Simulation summary

According to HSE06, Rh3CoS8 (space group R-3m, rhombohedral) (remark: doubtful: it includes the strain energy of another functional's geometry) has an energy of formation of -0.29 eV per atom.
According to BLYP, NiIrMo2 (space group P4/mmm, tetragonal) has an energy of formation of -0.16 eV per atom.
According to SevenNet-l3i5 (machine-learned potential), Cs2InBr5 (space group P4/mmm) has an energy of formation of -1.46 eV per atom.
According to rMS-RPBEl, Mg5S2SeTe2 (space group R3m) (remark: doubtful: it includes the strain energy of another functional's geometry) has an energy of formation of -1.14 eV per atom.